- the gas-phase reaction SiF3(hfac) → SiF3 + hfac, hfac: hexafluoroacetylacetonato: a collision-limit estimate on PBE0-D3(BJ) (remark: not checked against measurements) log10 of the upper limit to the high-pressure-limit rate constant (s⁻¹) at 200 °C -27.2, log10 of the upper limit to the high-pressure-limit rate constant (s⁻¹) at 300 °C -18.8, log10 of the upper limit to the high-pressure-limit rate constant (s⁻¹) at 400 °C -12.9
- gas-phase reaction InMeF2 → InMeF + F: a collision-limit estimate on ωB97M-V//PBE0-D3(BJ) (remark: not checked against measurements) log10 of the upper limit to the high-pressure-limit rate constant (s⁻¹) at 200 °C -33.8, log10 of the upper limit to the high-pressure-limit rate constant (s⁻¹) at 300 °C -24.8, log10 of the upper limit to the high-pressure-limit rate constant (s⁻¹) at 400 °C -18.5
- gas-phase reaction Nb(NtBu)Cl3 → Nb(NtBu)Cl2 + Cl: a collision-limit estimate on PBE0-D3(BJ) (remark: not checked against measurements) log10 of the upper limit to the high-pressure-limit rate constant (s⁻¹) at 200 °C -30.6, log10 of the upper limit to the high-pressure-limit rate constant (s⁻¹) at 300 °C -22.1, log10 of the upper limit to the high-pressure-limit rate constant (s⁻¹) at 400 °C -16.1
- the gas-phase reaction [GaMe2I]2 → 2 GaMe2I: a collision-limit estimate on r2SCAN-D4//PBE0-D3(BJ) (remark: not checked against measurements) log10 of the upper limit to the high-pressure-limit rate constant (s⁻¹) at 200 °C 8.5, log10 of the upper limit to the high-pressure-limit rate constant (s⁻¹) at 300 °C 10.3, log10 of the upper limit to the high-pressure-limit rate constant (s⁻¹) at 400 °C 11.5